With r2SCAN, we obtain for an O vacancy in amorphous In-Ga-Zn oxide (In:Ga:Zn = 10:1:1) (Fermi level at the conduction band minimum, against ½O2) (remark: a learned potential made the glass; not checked against measurements) an inter-sample standard deviation of the defect formation energy at its most stable site, charge +2 of 0.19 eV.